## AlGa₂In₂P₅(010) (space group Imm2), 6.0 Å thick
optB88-vdW results
electron affinity χ: 4.99 eV

## CdSnTe3 (space group R3m), (11-20) surface, 8.9 Å film
r2SCAN results
electron affinity χ: 4.04 eV

## MgZnO2 (space group R-3m), (11-20) surface, 4.5 Å film
PBE results
electron affinity χ: 3.71 eV

## arsenic triselenide (space group C2/m), ultrathin sheet, number of layers: 2
HSE06@PBE results
electron affinity χ: 4.21 eV